Simulation summary

When Pd₆PtAg₂ [C2/m, #12] is calculated with DFT (r2SCAN), the average Bader volume of Pd is 15.2 Å³, the average Bader volume of Pt is 17.0 Å³ and the average Bader volume of Ag is 15.3 Å³.
We ran hybrid DFT (HSE06) on KMoP₂O₇ [P2₁/c, #14] and found that its theoretical direct band gap is 4.14 eV.